formula	symmetry	system	functional	remark	result
Co2Ir2Ru (10-10) surface	P-3m1	4.6 Å thick film	PBEsol+SOC	-	magnetization M 0.7 Bohr magnetons per atom
AuHfTa (1 0 0) surface	P4/nmm	10.3 Å thick film	optB86b-vdW	doubtful: it includes the strain energy of another functional's geometry	E_surf 2.4 J/m2